Calculated properties

Calculations on an ordered monolayer of the phosphonic acid C10H6F17O3P (R-PO(OH)2 → RPO3H* + H*, R = 1H,1H,2H,2H-perfluorodecyl, H* on a surface anion) on pristine (111) face of Cu2O with optB88-vdW on rev-vdW-DF2 geometries (remark: this kind of calculation missed its lab check; a non-stoichiometric surface may be more stable; at one density or more, includes a rearrangement of the surface; at one density or more, a proton has passed between the heads, so the equation gives their average form; at one density or more, protons moved, so the layer isn't quite the equation's product) yield a SAM packing density with the lowest energy per adsorbate (1.61 vs 2.15 vs 3.23) of 3.23 molecules/nm².
In experiments on CdS (P63mc), the defect level above the valence band is 1.47 eV (for Cr, donor (0/+), substitutional on cation site). With hybrid DFT (HSE06), we obtain for Cr_Cd in zinc-blende cadmium sulphide [F-43m] (remark: less sure for a partly filled d or f shell; this method missed its lab check) a (0/+1) charge transition level above the VBM of 0.86 eV and a (0/+1) charge transition level below the CBM of 1.25 eV.
With r2SCAN ΔSCF on HSE06 geometries, we obtain for a Si atom (bonded to 2 O at 1.64 to 1.65 Å and 2 Si at 2.31 to 2.33 Å; 0.9 Å into the Si0.75Ge0.25 from the interface) in a stack of SiO2 on Si0.75Ge0.25(001) strained to Si (remark: atoms' shifts narrowly missed their lab check; one small model of the interface; the alloy is an ordered stand-in; the frozen core made Si's shifts 12% too large in test molecules) a Si 2p binding energy shift relative to the average inside the Si0.75Ge0.25 layer of 1.69 eV.
With rev-vdW-DF2, we obtain for the reaction Ir(acac)3* → Ir(acac)2* + acac* on Si-terminated IrSi(011) (axes b < a < c) (acac: acetylacetonate) (remark: this method missed its lab check; DFT didn't follow the whole path) a forward barrier E_a,fwd, referenced to the adsorbed reactant of 1.18 eV and an apparent activation energy relative to the gas-phase reactant of -0.79 eV.
With scalar-relativistic r2SCAN, we obtain for an isolated pair of neutral Xe and La atoms (lowest electronic state found, spin-unrestricted) an expectation value of S² at a separation of 0.35 Å of 0.76, an expectation value of S² at a separation of 0.4 Å of 0.75, an expectation value of S² at a separation of 0.45 Å of 0.75, an expectation value of S² at a separation of 0.5 Å of 0.75, an expectation value of S² at a separation of 0.6 Å of 0.75 and an expectation value of S² at a separation of 0.7 Å of 1.76.
With HSE06 on r2SCAN geometries, we obtain for an O atom (bonded to 1 In, 1 Ga and 2 Zn; 2.70 Å from the defect) at interstitial H (charge -1; as a hydroxyl; nearest metals Zn at 2.1 Å, Zn at 2.3 Å, Ga at 2.3 Å, In at 2.7 Å and In at 3.0 Å) in amorphous In-Ga-Zn oxide (In:Ga:Zn = 2:1:1) (remark: such values missed their lab check; a learned potential made the glass; it may ionize in a larger cell; metals trap two of the electrons, and in HSE06 such forms are almost never as stable as charge +1; the sign means little, as η is near 1) a ¹⁷O quadrupole coupling C_Q (eQV_zz/h) of 2.89 MHz.
Calculations on solid Sn(OCH2tBu)2 (molecules joined by long bonds, space group P1, 2 formula units per primitive cell) with rev-vdW-DF2 (remark: this method missed its lab check on differences between like compounds) yield a ΔE_ZPE (gas minus crystal) of -3.6 kJ/mol.
Calculations on a 5-layer stack of BN in Ab Bc Ab Bc Cb stacking (stacking notation starts at the bottom, capitals mark anions) with rev-vdW-DF2 (remark: not checked against measurements) yield an atom-averaged electrostatic potential of layer 2 minus that of layer 1 (counting from the bottom) of 157.1 mV, an atom-averaged electrostatic potential of layer 3 minus that of layer 2 (counting from the bottom) of -129.0 mV, an atom-averaged electrostatic potential of layer 4 minus that of layer 3 (counting from the bottom) of 132.8 mV and an atom-averaged electrostatic potential of layer 5 minus that of layer 4 (counting from the bottom) of -24.2 mV.
Calculations on N_O in amorphous In-Ga-Zn-O (In:Ga:Zn = 2:3:1) (at an O site with original bond lengths of 1.85 and 2.02 Å (Ga–O) and 2.09 Å (In–O)) with HSE06 (relaxed in HSE06) (remark: a learned potential made the glass; not checked against measurements, and a related check on crystals missed; one site in one model; includes a lasting rearrangement of the glass) yield a (−1/0) charge transition level below the CBM of 0.77 eV, a (−1/+1) charge transition level above the VBM of 2.08 eV and a (−1/0) charge transition level above the VBM of 1.91 eV.
With r2SCAN + transition-state theory with r2SCAN vibrations, we obtain for the Mo vacancy on Mo/Si-terminated A15 Mo3Si(100) (unreconstructed, termination with the lowest surface energy) (remark: this method missed its lab check on pure metals' adatoms) a log₁₀ D for surface migration of the defect along the slower of two orthogonal directions at 300 °C (D in cm²/s) of -27.7, a log10 of the surface mass-transport diffusivity δD (cm³/s) at 100 °C along the slower of two perpendicular surface axes of the stoichiometric crystal of -60.2, a log10 of the surface mass-transport diffusivity δD (cm³/s) at 300 °C along the slower of two perpendicular surface axes of the stoichiometric crystal of -42.1 and a log10 of the surface mass-transport diffusivity δD (cm³/s) at 400 °C along the slower of two perpendicular surface axes of the stoichiometric crystal of -37.1.
With PBE0-D3(BJ)//ωB97X-D3(BJ), we obtain for gaseous AsO (name: arsenic monoxide) (remark: not checked against measurements) a vertical ionisation energy (VIE) of 8.57 eV, an adiabatic ionisation energy of 8.49 eV, an electron affinity (vertical) of 1.30 eV, an adiabatic electron affinity of 1.42 eV and a vertical detachment energy of the anion of 1.50 eV.
Calculations on a Ga atom (with a share of the trapped electrons; neighbours O at 1.86, 1.99, 2.03 and 2.07 Å; nearest metal Ga at 2.61 Å; 1.84 Å from the defect) at an O vacancy (charge 0; the missing O was bonded to 3 Ga; nearest metals Ga at 1.6 Å, Ga at 1.8 Å, Ga at 2.4 Å, Zn at 2.7 Å and Ga at 3.5 Å) in amorphous multicomponent oxide with In, Ga and Zn cations in a mole ratio of 1:2:1 with LAK on r2SCAN geometries (remark: such values missed their lab check; a learned potential made the glass) yield a ⁷¹Ga quadrupolar coupling constant C_Q of 20.7 MHz and an EFG asymmetry parameter η of 0.74.
With LC-ωPBE-D3(BJ)/SMD//B3LYP-D4, we obtain for the Ge-N bond-breaking reaction in wet etching of an oxidized germanium nitride surface (modeled as the cluster Ge(OH)3-NH2) by aqueous HF2⁻ (1 M etchant, 3 more waters treated explicitly, associative channel) (remark: this method missed its lab check) a Gibbs free energy barrier at 25 °C (largest rise from the reactants or any preceding minimum) of 32.6 kJ/mol and a log10 of the pseudo-first-order Eyring rate constant per bond in s⁻¹ at 25 °C and 1 mol/L etchant of 7.1.
Calculations on the gas-phase reaction CH3NCO → CH3 + NCO with rev-vdW-DF2//PBE0-D3(BJ) (remark: not checked against measurements) yield an enthalpy of reaction at 298 K of 384.3 kJ/mol.
With rev-vdW-DF2//r2SCAN+rVV10, we obtain for the reaction O-H* + MoCp2H2 → O-MoH2(C5H5)* + CpH (MoCp2H2 = bis(cyclopentadienyl)dihydridomolybdenum) at a full inhibitor layer of acetic acid (bound by AcOH + OH* → C2H3O2* + H2O; 5.4 per nm²), less one molecule per cell, on a-Al2O3 (7.2 OH/nm²) (1.11 nm² supercell) (remark: not checked against measurements; one patch of a glass that a learned potential made; the reference layer relaxed to a lower form; the separated products may be too high; the slab has a lower form) an overall reaction energy, separated reactants to separated products of 1.59 eV.
With scalar-relativistic r2SCAN, we obtain for an isolated neutral Ga–Cd atom pair (lowest-energy state found, separate α and β spatial orbitals) a twice the total spin projection (2S_z) at 0.7 Å of 1, a twice the total spin projection (2S_z) at 0.8 Å of 1, a twice the total spin projection (2S_z) at 0.9 Å of 1, a twice the total spin projection (2S_z) at 1 Å of 3, a twice the total spin projection (2S_z) at 1.1 Å of 3 and a twice the total spin projection (2S_z) at 1.2 Å of 3.
Calculations on the reaction [C6H6N]* + Hf(NMe2)4 → NMe2* + [C6H6N]Hf(NMe2)3 (Hf(NMe2)4 = tetrakis(dimethylamido)hafnium) at a full inhibitor layer of aniline (bound by aniline → C6H6N* + ½ H2; 4.3 per nm²) on bare NiAl(110) (0.92 nm² cell, gas at 10 Pa) with transition-state theory on optB88-vdW//r2SCAN+rVV10 (remark: not checked against measurements; an inhibitor lifts off the surface, over an unknown barrier; from a constrained structure, not a true saddle; its electronic state is in doubt; the final products' energy is unknown; with estimated vibrations) yield a lg(r_net / s⁻¹) per site, competing pathways excluded, T = 150 °C of -50.6, a lg(r_net / s⁻¹) per site, competing pathways excluded, T = 250 °C of -42.2 and a lg(r_net / s⁻¹) per site, competing pathways excluded, T = 350 °C of -36.5.
Calculations on gaseous WO2(NEtMe)2 (name: bis(ethylmethylamido)dioxotungsten) with ωB97X-D3(BJ) yield a W partial atomic charge (Hirshfeld) of 0.78 e, a Hirshfeld net atomic charge on each oxygen of -0.39 e and a Hirshfeld charge on each ethylmethylamido ligand of -0.01 e.
Calculations on CH3CH(CH3)NCHCHNC(CH2)CH3 adsorbed on Ni-terminated δ-Ni2Si(100) (axes b < a < c) with RPBE//rev-vdW-DF2 (remark: the same calculation in rev-vdW-DF2 missed its lab check) yield an adsorption energy, with more negative values meaning stronger binding of -0.61 eV and an E_form (ref. CH4(g), NH3(g), H2(g)) of 10.24 eV.
With DD-PBE0, we obtain for H_i defect in amorphous In-Ga-Zn oxide, cation ratio In:Ga:Zn = 2:2:1 (168-atom supercell, sample 4, E_F at the CBM, referenced to ½H2) (remark: a learned potential made the glass; not checked against measurements) a site-minimum formation energy, charge +1 of -0.40 eV and a formation energy at the most stable site in charge state -1 (hydride only at charge -1) of 0.03 eV.
Calculations on single-atom Sb on a suspended graphene monolayer with a 21.8° misorientation tilt grain boundary built from pentagons and heptagons (at its landing site) with r2SCAN+rVV10 yield a q_Bader(Sb) of 0.02 e, an atomic moment of antimony by Hirshfeld analysis of 2.85 μ_B, a total spin magnetic moment of 3 μ_B and a r_min(Sb–C) of 3.64 angstrom.
Calculations on P on As's site in cubic BAs [F-43m] (in the growth that favours it most, with chemical potentials relative to the elements of -0.82 eV for P and 0 eV for As) with r2SCAN with HSE06 band edges (remark: not checked against measurements) yield a defect formation energy ΔH_D,q (q = 0, E_F = E_V) of 0.15 eV and a formation energy (E_F = E_g/2) of 0.15 eV.
Calculations on perovskite SrTiO3 with 1 La for Sr and 1 Al for Ti in 4 formula units (lowest arrangement found, (110) film at +2% biaxial strain, space group P1) with HSE06 on r2SCAN+rVV10 geometries (remark: not checked against measurements; for one orientation of the dopants) yield a calculated energy gap of 3.51 eV.
Calculations on the reaction RuOF4(g) + 1/2 CH3CH(CH3)OH(g) → Ru(s) + 3/2 CF2O(g) + 3/2 H2(g) + HF(g) with ωB97M(2) with measured sublimation enthalpies (remark: the same calculation in ωB97M-V missed its lab check) yield a ΔH(298 K) of reaction of -2.75 eV.
Calculations on the formation of the RhCl2⁺/F⁻ ion pair in electron collisions with free RhFCl2 molecules with r2SCAN-D4//ωB97X-D3(BJ) (remark: not checked against measurements; a ground state's spin is unsure) yield a thermochemical threshold at 0 K of 9.73 eV.
With HSE06 on r2SCAN geometries, we obtain for an O atom (bonded to 3 In and 1 Zn at 2.07 to 2.20 Å) in amorphous In-Ga-Zn oxide (In:Ga:Zn = 4:2:3) (defect-free, quenched sample 1) (remark: such values missed their lab check; a learned potential made the glass) a ¹⁷O quadrupole coupling C_Q (eQV_zz/h) of -1.89 MHz.
Calculations on tetragonal SnO2 (P42/mnm) with 6.25% of the Sn atoms replaced by Mo (1.7×10²¹ cm⁻³) (periodically doped with neutral impurities, r2SCAN cell parameters from before doping, excluding SOC) with LAK on r2SCAN geometries (remark: not checked against measurements) yield a total moment μ_tot per dopant of 2 μ_B, a local magnetization on Mo of 1.71 μ_B and a contribution of Mo's neighbours to the magnetic moment of 0.03 μ_B.
With DFT (r2SCAN), we obtain for a C vacancy near the interface of SiO2 on 4H-SiC(11-20) (0.8 Å into the 4H-SiC from interface 2, at a site bonded to 1 O + 3 Si) (remark: one site in one model; not converged with the cell's size; a charge may be bound only by the small cell; an unsure charge correction; the same calculation in HSE06 missed its lab check) an effective correlation energy U_eff at charge state -3 of 2.49 eV.
With DFT-PBEsol, we obtain for perovskite SrTiO3 with 1 Zr for Ti in 4 formula units ((001) film at +3% biaxial strain, space group P1, pseudocubic axes a ≤ b, single domain at 0 K and fixed strain) (remark: the same calculation in r2SCAN+rVV10 missed its lab check; for one orientation of the dopants; seems to include a switch that may be irreversible; the cell is polar, so this may be a frozen ferroelectric's response; omits the quantum motion that keeps real SrTiO3 non-polar) a ΔD/(ε_0 ΔE) normal to the film between E = ±1 MV/cm of 127, a change in out-of-plane polarization from 0 to 1 MV/cm, for the stiffer sign of the field of 6.67 μC/cm2 and a volumetric energy storage density (ESD) at 1 MV/cm across the film thickness in the stiffer bias polarity of 2.90 J/cm³.
With hybrid DFT (HSE06), we obtain for Al_Ge in α-germanium selenide (remark: a charge may not be stable; not checked against measurements) a (0/+1) charge transition level above the VBM of 0.58 eV, a (0/+1) charge transition level below the CBM of 0.77 eV, a (−1/0) charge transition level above the VBM of 0.72 eV and a (−1/0) charge transition level below the CBM of 0.64 eV.
Calculations on layered hexagonal AlN doped with 8.33 cat% Lu, held flat (Al44Lu4N48 SQS supercell, one configuration, coherent with wurtzite (0001) at 0% biaxial strain) with r2SCAN+rVV10 (remark: the same calculation in HSE06 missed its lab check) yield a calculated energy gap (counting any defect levels) of 3.30 eV.
With rev-vdW-DF2, we obtain for a layer of CH3 adsorbed on the silicon-terminated (210) face of HfSi (indexed with b < c < a) (surface cell area 1.07 nm²) (remark: the surface itself rearranges; at best metastable in rev-vdW-DF2; a forced packing, past saturation) a work function for an areal density of 12.2 adsorbates per nm² of 4.07 eV and a mean Bader charge per adsorbate at 12.2 per nm² of -0.60 e.